{"compound": "rutile SnO2", "space_group": "P42/mnm", "system": "Cu on Sn's site, charge -1, 2 unpaired electrons, no free-carrier scattering, 1e20 defects/cm³", "method": "PBEsol (partly with r2SCAN force constants) + T-matrix and Boltzmann transport", "remark": "the same calculation in r2SCAN missed its lab check on dopants that give free carriers; leaves out scattering by the defect's spin or reorientation", "mean phonon-defect scattering rate from the mass change alone (1.5 THz) [ns⁻¹]": 0.20, "mean phonon-defect scattering rate from the mass change alone (2 THz) [ns⁻¹]": 0.71, "mean phonon-defect scattering rate from the mass change alone (3 THz) [ns⁻¹]": 5.9, "mean phonon-defect scattering rate from the mass change alone (4 THz) [ns⁻¹]": 23, "mean phonon-defect scattering rate from the mass change alone (6 THz) [ns⁻¹]": 25, "mean phonon-defect scattering rate from the mass change alone (8 THz) [ns⁻¹]": 44}
{"compound": "amorphous In-Ga oxide (In:Ga = 1:5)", "system": "In atom (bonded to 6 O at 2.11 to 2.43 Å), defect-free, quenched sample 6", "method": "r2SCAN meta-GGA", "remark": "such values missed their lab check, which had only other elements; a learned potential made the glass", "quadrupole coupling C_Q of ¹¹⁵In [MHz]": -155, "field-gradient asymmetry η": 0.29}